First-principles data

interstitial O near the interface of Al2O3 on 4H-SiC(0001) (0.4 Å into the amorphous Al2O3 from interface 2, the C face, (000-1), of 4H-SiC against Al2O3, bonded to 1 Al + 1 C at charge +1, bonded to 1 Al + 1 C at charge 0, Fermi level at the VBM of 4H-SiC, against O2 molecules) was studied in HISS (remark: one site in one model; not checked against measurements), where its E$_f$ (q = +1) equals -1.77 eV and its E$_f$ (q = 0) equals -1.64 eV.